Computed values

Task: estimate the r2SCAN on HSE06 geometries result for interstitial Mo in 4H-SiC in P63mc (4H polytype, charge +2, spin 1, about Cs symmetry) (remark: the ground state is unsure).
Answer: N↑ − N↓ summed over all C atoms 0.72 electrons, N↑ − N↓ summed over all Mo atoms 1.03 electrons and N↑ − N↓ summed over all Si atoms 0.25 electrons

Task: estimate the r2SCAN on HSE06 geometries result for Sc_C in diamond (carbon) (net charge 0, electron spin 1/2, roughly Cs local symmetry).
Answer: N↑ − N↓ summed over all C atoms 0.87 electrons and N↑ − N↓ summed over all Sc atoms 0.13 electrons